Simulation summary

Calculations on NaK₃C₄N₄ (No. 42) with r2SCAN (remark: doubtful: the cell and its end members may not have kept one structure) yield a NaCN–KCN mixing energy (Pmmn endmembers as reference) of 8.900 meV/atom.